Computed values

crystal; symmetry; functional; principal component of the electric field gradient at the strontium site [×10²¹ V/m²]; EFG asymmetry (Sr); Sr quadrupolar coupling magnitude [MHz]; max. NQR freq. (Sr) [MHz]; principal component of the electric field gradient at the aluminum site [×10²¹ V/m²]; EFG asymmetry (Al)
Sr2Pt4AlSi3; P-4m2; r²SCAN; 2.71; 0.14; 20.0; 3.32; -0.74; 0.00